- elementary step Mo(acac)3* → Mo(acac)2* + acac* on Mo(110) with 4.6 CH3 nm⁻² preadsorbed, 1.75 nm² cell, acac: acetylacetonate: rev-vdW-DF2 (remark: this method missed its lab check on clean surfaces' barriers; any barrier to entering the layer is left out) transition-state level on the energy profile, with the gas-phase reactant as zero -1.89 eV
- reaction Ru(cod)(CO)3* → Ru(cyclo[CCH2CH2CHCHCH2CH2CH])(CO)3* + H* on Ru(0001) precovered with 10.1 H per nm², 1.59 nm² cell, cod: 1,5-cyclooctadiene: RPBE//rev-vdW-DF2 (remark: the barrier may be far too high, as the path may not begin at the reactant's lowest pose; the search may have missed a lower arrangement of the layer; only an estimate, as no saddle converged) transition-state level on the energy profile, with the gas-phase reactant as zero 0.10 eV, ΔE_TS relative to the clean surface (gas-phase reference for both) 0.76 eV